First-principles data

Ti5Nb2C3N4 (R3m), under 4 GPa | GGA-PBE | DOS within ~0.4 eV of E_F 0.343 states/eV per atom
NbTiAlC (P-3m1) | GGA-PBEsol | DOS within ~0.4 eV of E_F 0.341 states/eV per atom
NbW2MoS8 (P3m1), (0001) in-plane biaxial strain of -1% | LDA | DOS within ~0.4 eV of E_F 0.198 states/eV per atom
Sc3B5N8 (P3m1) | vdW-DF | DOS within ~0.4 eV of E_F 0.281 states/eV per atom
VSn3S7Se (P3m1) | rev-vdW-DF2 | DOS within ~0.4 eV of E_F 0.305 states/eV per atom | spin polarisation near the Fermi level 68.67 % | highest spin moment of any atom 1.235 Bohr magnetons
Si7Ge3Sn4 (R3m), at 4.5 GPa | r2SCAN+SOC | DOS within ~0.4 eV of E_F 0.103 states/eV per atom
CuInI4 (R-3m), (0001) in-plane biaxial strain of -3% | PBE+D3(BJ) | DOS within ~0.4 eV of E_F 0.722 states/eV per atom | strain energy 9.676 meV per atom | average in-plane stress (σ_xx + σ_yy)/2 (tensile > 0) -1.800 GPa
RuV2NbO8 (Cm), +1.5% [001] uniaxial strain | GGA-PBEsol | DOS within ~0.4 eV of E_F 0.355 states/eV per atom | spin polarisation near the Fermi level 39.98 % | highest spin moment of any atom 0.728 Bohr magnetons | strain energy 1.266 meV per atom | uniaxial stress (+ tensile, − compressive) 2.495 GPa
indium(III) antimonide (InSb) (Pmmn) | PW91 | DOS within ~0.4 eV of E_F 0.569 states/eV per atom
CsCl-type MnZn | RPBE | DOS within ~0.4 eV of E_F 0.569 states/eV per atom | highest spin moment of any atom 3.415 Bohr magnetons [lab value: Mn0.50Zn0.50 (alloy, β1, CsCl type, Pm-3m): ordered moment 3.4 μB (for Mn, canted, total Mn moment, neutron diffraction)]
WMo3C4 (P63/mmc), +2.4% equibiaxial strain in (0001), other strain components zero | LDA | DOS within ~0.4 eV of E_F 0.367 states/eV per atom | strain energy 29.64 meV per atom | average in-plane stress (σ_xx + σ_yy)/2 (tensile > 0) 18.31 GPa
Ti7NbC4 (R3m), (10-10) in-plane biaxial strain of +2.4% | GGA-PBE | DOS within ~0.4 eV of E_F 0.580 states/eV per atom | strain energy 11.34 meV per atom | average in-plane stress (σ_xx + σ_yy)/2 (tensile > 0) 5.941 GPa